DFT results

DFT (LDA) predicts that As2Se3 (C2/m) (-1% uniaxial strain along [001]) has a calculated direct band gap of 0.574 eV. Experimentally, unstrained As2Se3 (phase not stated) has a smallest direct gap of 2.2 eV (single crystal, optical absorption and photoconduction).
DFT (LDA) predicts that strontium aluminum niobate (P4/mmm) has a calculated direct band gap of 1.033 eV.